We ran SevenNet-0 (machine-learned potential) on MgPSn in No. 129 and found that its formation enthalpy is -0.3 eV atom⁻¹.
We ran PBEsol on GeHfO₆Zn₂ in No. 146 and found that its average ε∞ is 4.653, its static refractive index n(0) averaged over directions is 2.157 and its double refraction (ne − no) is -0.106.
When Ni3P in Cmcm is calculated with HISS, the electronic density of states near the Fermi level (within about 0.2 eV) is 0.267 states/eV per atom.
We ran HSE06+D3(BJ) on substitutional iodine on the sulfur site (I_S) in PS₂Zr₂ in No. 166 (1 in 14) and found that its substitution energy E_sub is 0.4 eV.